{"formula": "Ni2PdPt", "sg": "P4mm, No. 99", "case": "Fe dopant on a Ni site (next to 8 Ni and 4 Pt), sublattice concentration 1/16", "xc": "DFT-PBEsol", "density of states within about 0.4 eV of the Fermi level [states/eV per atom]": 1.385, "spin polarisation near the Fermi level [%]": -40.36, "net spin moment of the cell [μB]": 17.39, "largest spin moment on one atom [μB]": 2.966}
{"formula": "Pb6S2Se3Te", "sg": "P-3m1, No. 164", "case": "neutral Se vacancy defect (site 1 of 2), supercell of 48 atoms", "xc": "DFT-PBEsol", "calculated gap between filled and empty levels [eV]": 0.000}